First-principles data

Calculations on ordered Mg0.2Cd0.8O (I4/m) with r2SCAN + SOC (remark: The undoped crystal's own electrons and holes change the coefficient by 10 μV/K or more up to 10¹⁹ per cm³ at 600 K and up to 10²⁰ at 900 K, and the second set's often at heavier doping and lower temperature too. Those values, of which some even have their sign reversed, hang on the gap, and on giving electrons and holes the same relaxation time. r2SCAN usually makes a gap too narrow. HSE06 gives these bands a gap of 1.33 eV) yield an intrinsic S at T = 600 K (DOS scattering model) of -375 μV K⁻¹ and an intrinsic S at T = 900 K (DOS scattering model) of -237 μV K⁻¹.